PBEsol gives half-Heusler LuNiSb a shear modulus (Hill average) of 68.46 GPa, a Young's modulus (Hill average) of 169.8 GPa, an elastic constant C11 of 214.7 GPa, an elastic constant C12 of 55.77 GPa and an elastic constant C44 of 61.96 GPa.
GW (G0W0 from r2SCAN) predicts that Si2H2Cl4 [P21/c] (on the lattice of Ge2H2Cl4) has a calculated smallest direct gap of 7.377 eV.